First-principles data

Compound & Symmetry & Case & Theory & Result \\
\hline
trigonal zirconium(IV) telluride & P$\bar{3}$m1 & ultrathin sheet, N = 2 layers & PBE+D3(BJ) & cleaving energy 0.60 J m⁻² \\
Co2Ni2Si7Ge & Fmm2 & neutral B interstitial, 24-atom cell, from the pure elements & GGA-PBE & defect formation enthalpy ΔH$_{f}$ 3.17 eV \\